Calculated properties

Formula & Space group & Theory & Result & experiment \\
\hline
CaRe$_{2}$Si$_{2}$ & No. 139 & the learned potential PET-MAD, at its own relaxed structure and not DFT's & volume in a learned potential, at its own relaxed structure 17.04 Å³ per atom; formation energy in a learned potential, at its own relaxed structures -0.322 eV per atom; energy above rivals in a learned potential, at its own relaxed structures 97 meV per atom & - \\
AgSbP$_{2}$Se$_{6}$ & No. 148 & r2SCAN & density 4.74 g/cm³; energy above competing phases -12 meV/atom; cohesive energy 2.93 eV/atom & - \\
Hf$_{2}$V$_{3}$Os & No. 194 & r2SCAN & magnetic moment 0.00 μB per atom & - \\
CdBrF & No. 129 & r²SCAN, of the electrons alone, at long wavelengths & birefringence 0.241; refractive index 2.023 & - \\
Tl2La2SnTe5 & Cm & r²SCAN+rVV10 & volume 36.1 Å³ per atom & - \\
manganese(II) bromide (MnBr$_{2}$) & No. 58 & r²SCAN+U+rVV10 & electron effective mass 0.75 electron masses & - \\
BaMg2Ge2 & P4/nmm & r2SCAN & magnetic moment 0.00 μB per atom & - \\
Zr$_{3}$Nb$_{2}$Si$_{3}$C & No. 7 & r2SCAN & magnetic moment 0.00 μB per atom & - \\
Li$_{7}$Ba$_{2}$Pd & No. 160 & PBEsol & lowest optical vibration at Γ 23 cm⁻¹; highest vibration at Γ, without the longitudinal shift 374 cm⁻¹; frequency of Ba in step with its own copies 49 cm⁻¹ & - \\
CaBe2P2 & P-3m1 & r2SCAN & rise of pressure for each kelvin at fixed volume and 300 K by r2SCAN 2.60 MPa/K & - \\
elpasolite Cs2NaBiF6 & Fm-3m & HSE06 & theoretical least direct gap 6.68 eV & - \\
Na2Ti2Si2O9 & Pbcn & HSE06 & magnetic moment 0.00 μB per atom & - \\
K3As & P63/mmc & vdW-DF3-opt2 & formation energy -0.39 eV per atom & formation enthalpy -186.2 kJ/mol, or -0.4825 eV/atom (298 K) \\
WMoSe$_{2}$S$_{2}$ & No. 187 & r²SCAN+D4 & electron effective mass 0.63 electron masses & - \\
YPaPoO$_{6}$ & No. 12 & r2SCAN & formation energy -3.01 eV per atom & - \\
L12 YAl3 & Pm-3m & PBEsol & phonon-limited resistivity at 300 K along the best direction 8.24 μΩ cm; ratio of the highest to the lowest resistivity by direction 1.00; phonon-limited resistivity at 77 K by Ziman's formula 0.86 μΩ cm; rise of the phonon-limited resistivity with temperature at 300 K 0.39 % per K; Drude lifetime of the electrons at 300 K 17.6 fs; plasma energy in PBEsol 5.81 eV & - \\